Computed values

Calculations on the reaction O-H* + Ru(EtCp)2 → O-Ru(EtCp)* + EtCpH (Ru(EtCp)2 = bis(ethylcyclopentadienyl)ruthenium) at a full inhibitor layer of acetylacetone (enol) (bound by Hacac + OH* → C5H7O2* + H2O; 3.0 per nm²), less one molecule per cell, on monoclinic ZrO2(-111), hydroxylated (4.5 bridging OH per nm²) (1.33 nm² periodic slab, gas held at 10 Pa) with transition-state theory on rev-vdW-DF2//r2SCAN+rVV10 (remark: not checked against measurements; no saddle was found; the products lie above the transition state; the reference layer relaxed to a lower form; with estimated vibrations) yield a log10 of the site-normalized net reaction rate in s⁻¹ at 150 °C, with competing channels neglected of -18.4, a log10 of the site-normalized net reaction rate in s⁻¹ at 250 °C, with competing channels neglected of -15.2 and a log10 of the site-normalized net reaction rate in s⁻¹ at 350 °C, with competing channels neglected of -13.0.
With transition-state theory on optB88-vdW//r2SCAN+rVV10, we obtain for the reaction [C2H3O2]* + TiCl4 → Cl* + [C2H3O2]TiCl3* at a full inhibitor layer of acetic acid (bound by AcOH → C2H3O2* + ½ H2; 7.6 per nm²), less one molecule per cell, on clean Ru(0001) (1.57 nm² periodic slab, gas held at 10 Pa) (remark: not checked against measurements; from a constrained structure, not a true saddle; with estimated vibrations) an Arrhenius activation energy of the reaction from the adsorbed state at 250 °C of 0.47 eV, a log10 of the first-order rate constant for reaction of the adsorbed species, in s⁻¹, at 250 °C of 8.2, a decadic logarithm of the reverse reaction rate constant, k in s⁻¹, at 250 °C of 1.2 and a log10 of the one-way (forward) rate per site in s⁻¹ at 250 °C, with no reverse reaction of 2.2.